formula, space group, case, method, remark, result
orthorhombic HfZrO4 (010), Pmmn, slab thickness = 7.2 Å, HSE06@PBE, -, ionisation energy 7.17 eV
Fe3CoPdNi, Cm, -, PET-OMat-S (machine-learned potential), without LO-TO splitting, top zone-centre optical mode 263 cm^-1
orthorhombic AuCuSn2 (010), Imm2, slab thickness = 10.7 Å, PET-OMat-S (machine-learned potential), -, specific surface energy 0.87 J m⁻²
orthorhombic perovskite SrRuO3 (001), -, slab thickness = 11.1 Å, PBE+rVV10L, -, mean density of states in a window of roughly ±0.2 eV centred on EF 0.935 states/eV per atom
tetragonal Bi2OS2, P4/nmm, "2D slab, 2-layer", r²SCAN+D3(BJ), -, CBM depth below vacuum 4.19 eV
tetragonal GeO2 (001), I41/amd, slab thickness = 11.4 Å, LAK, doubtful: it includes the strain energy of another functional's geometry, specific surface energy 1.90 J m⁻²
rhombohedral KNaSb2O6, R3, -, HSE06+D3(BJ)-ATM, -, calculated energy gap 4.44 eV
rhombohedral BaGeF6 (11-20), R-3m, slab thickness = 7.5 Å, PET-OMat-S (machine-learned potential), -, specific surface energy 0.21 J m⁻²
trigonal WSeTe, P-3m1, "2D slab, 2-layer", HSE06@PBE, -, CBM depth below vacuum 3.78 eV
Cd5S2Se2Te, Imm2, -, DFT (PBEsol), -, volume per atom 27.8 Å³ per atom
In2VPO8, Amm2, -, DFT-LDA, -, electron band mass 0.53 m_0
cubic Mg8Si3Ge, Pm-3m, -, r2SCAN meta-GGA, -, ΔHf -0.24 eV per atom
tetragonal BaSrO2 (110), P4/mmm, slab thickness = 8.2 Å, PBE+rVV10L, doubtful: it includes the strain energy of another functional's geometry, specific surface energy 0.50 J m⁻²
tetragonal Hf5AlN8, I-4m2, long dopant–dopant distance, r2SCAN meta-GGA, doubtful, total spin moment ms of the cell 1.975 Bohr magnetons
VAsBr, P3m1, -, r2SCAN meta-GGA, -, calculated energy gap 0.00 eV
rhombohedral GeSb2Se4, R3m, "2D slab, 1-layer-thick film", DFT-LDA, doubtful, CBM depth below vacuum 5.88 eV
orthorhombic Co3Pt2Cu3Al8, Pmm2, -, DFT (PBEsol), -, volume per atom 12.6 Å³ per atom
InGa3Al2N6, P3m1, "neutral In-on-Ga antisite (site 2 of 3), 36-atom cell", DFT (PBE), -, average outward movement of the atoms coordinating the defect site 0.157 Å; maximum host-atom displacement Δr_max 0.159 Å
AgAuTe, Cmcm, "(100) surface, 8.8 Å film", DFT (PBEsol), -, mean nearest-neighbour distance 2.670 Å; slab thickness between the outermost nuclei 7.403 Å; shortest interatomic distance 2.604 Å
LiZn, -, "(111) film, about 14 Å thick", DFT (PBE), -, work function 4.07 eV
orthorhombic MnFeGaBi (100), Pmn21, slab thickness = 6.2 Å, MACE-MPA-0 (machine-learned potential), -, specific surface energy 0.95 J m⁻²
Ca2SrPBi, -, "film with its surfaces parallel to the (110) planes, approximately 9 Å thick, indexed in the ordered unit cell, with Sb on the outermost Bi sites", HSE06 hybrid DFT, -, ionisation energy 3.81 eV
Sn3SiO8, R-3, "neutral O vacancy (next to 3 Sn), 24-atom cell", HSE06@PBE, -, calculated largest eigenvalue gap in the neighborhood of the Fermi level 1.998 eV; calculated E_LUMO − E_HOMO 1.998 eV
WMoS2Se2, Cm, "sheet, 3 layers", PBE+D3(BJ), -, cleaving energy 0.58 J m⁻²